Simulation summary

crystal, case, method, remark, ionisation potential averaged over the two faces [eV], mean electron affinity of the two faces [eV], calculated band gap (counting any surface states) [eV]
free-standing (010) slab of antipolar orthorhombic (Pbca) ZrO2 with 5 cation layers, "indexed on a 10.1 × 5.3 × 5.1 Å cell, bare", one-shot HSE06 on r2SCAN+rVV10 orbitals and geometries, not checked against measurements; the k-mesh can miss a band edge, 8.93, 4.04, 4.89